Calculated properties

According to r²SCAN0, K3InF6 (I4/m) has a theoretical minimum direct band gap of 8.905 eV.
According to HSE, orthorhombic HfMgO5Ti (Cmc2_1) (+0.8% biaxial strain in the (001) plane) has a theoretical minimum direct band gap of 4.976 eV.